{"formula": "InGaZnO4 in the amorphous state", "case": "Ga atom (bonded to 4 O; 2.97 Å from the defect) at interstitial H (charge +1; as a hydroxyl; nearest metals Ga at 2.4 Å, Zn at 2.5 Å, Zn at 2.7 Å, Zn at 2.8 Å and Ga at 3.0 Å)", "xc": "r2SCAN", "remark": "such values missed their lab check; a learned potential made the glass", "C_Q(⁷¹Ga) [MHz]": 14.0, "quadrupolar asymmetry parameter ηQ": 0.50}
{"formula": "amorphous In-Ga-Zn oxide (In:Ga:Zn = 1:3:2)", "case": "Ga atom (bonded to 4 O at 1.82 to 1.93 Å), defect-free, quenched sample 4", "xc": "r2SCAN", "remark": "such values missed their lab check; a learned potential made the glass", "C_Q(⁷¹Ga) [MHz]": 20.0, "quadrupolar asymmetry parameter ηQ": 0.40}
{"formula": "amorphous phase of In-Ga-Zn-O with 2:2:1 cation stoichiometry", "case": "Ga atom (bonded to 4 O at 1.81 to 1.90 Å) (the higher in coupling of 2 such), defect-free, quenched sample 1", "xc": "HSE06 on r2SCAN geometries", "remark": "such values missed their lab check; a learned potential made the glass", "C_Q(⁷¹Ga) [MHz]": 17.5}